crystal, system, method, remark, result
Cl-covered Si(001)-2×1, "reaction SiH3(g) + Cl* → SiH3Cl(g) (abstraction by a radical) at a surface Si atom, 2.36 nm² cell", r²SCAN+rVV10, -, Si-Cl distance at the transition state (a bond that the reaction forms) 2.67 Å; Si-Cl distance at the transition state (a bond that the reaction breaks) 2.18 Å; lower bound on the transition state's imaginary frequency 186 cm-1
α-cristobalite SiO2(101) with 4.9 single silanols per nm², "etch step (*NH)2(*O)SiF + HCl(g) → (*NH)2SiClF + *OH (HCl breaking the Si-O back bond; NH in place of two of the site's O neighbours), 1.63 nm² cell", r²SCAN+rVV10, -, Si-Cl distance at the transition state (a bond that the reaction forms) 2.71 Å; O-H distance at the transition state (a bond that the reaction forms) 1.01 Å; Cl-H distance at the transition state (a bond that the reaction breaks) 1.99 Å; Si-O distance at the transition state (a bond that the reaction breaks) 1.84 Å
(2×1)-reconstructed Si0.5Ge0.5(100) surface with each dimer atom terminated by one chlorine atom, "etch step (*Si)GeCl3 → *SiCl + GeCl2(g) (GeCl2 leaving; once the site has reacted with 2 HCl), starting coordination of the Ge site: 3 Cl at 2.15, 2.16, 2.16 Å + 1 Si at 2.45 Å, scissile bonds 2.16 and 2.45 Å, A_cell = 1.22 nm²", r²SCAN+rVV10, includes the strain of a crowded layer; one random arrangement of the alloy, Si-Cl distance at the transition state (a bond that the reaction forms) 2.29 Å; Ge-Cl distance at the transition state (a bond that the reaction breaks) 2.66 Å; Ge-Si distance at the transition state (a bond that the reaction breaks) 2.66 Å
amorphous Si3N4 with 4.3 NH2 and 4.3 NH per nm², "etch step (*N)2(*NH)Si(NH2) + HCl(g) → (*N)2(*NH)SiCl + NH3(g) (HCl replacing NH2), at the Si that starts bonded to N at 1.71, N at 1.71, N at 1.81 and N at 1.85 Å, whose 1.71 Å bond breaks, 1.16 nm² cell", r²SCAN+rVV10, "one patch of a glass that a learned potential made; one site of one small amorphous model; the saddle covers only a later part of the step; the surface is metastable, as it has a lower form", Si-Cl distance at the transition state (a bond that the reaction forms) 2.23 Å; N-H distance at the transition state (a bond that the reaction forms) 1.03 Å; Cl-H distance at the transition state (a bond that the reaction breaks) 2.75 Å; Si-N distance at the transition state (a bond that the reaction breaks) 2.56 Å; lower bound on the transition state's imaginary frequency 216 cm-1